Simulation summary

Calculations on chalcopyrite MgSiP2 (bands: hse06, direction: fastest, kelvin: 300, field: 100, length: 50) with ensemble Monte Carlo (on r2SCAN's valleys corrected by HSE06) yield a peak electron drift velocity of 1.45 10⁷ cm/s, an E-field to attain 90% of max. electron velocity of 58 kV/cm, a (v_peak − vd(2E_peak))/v_peak for electrons of 16 %, an electron drift velocity vd at E = 100 kV/cm of 1.42 10⁷ cm/s, an electron ⟨E⟩ at 100 kV/cm of 0.340 eV and an electron v_avg from x = 0 to 50 nm under an applied field of 100 kV/cm of 1.62 10⁷ cm/s.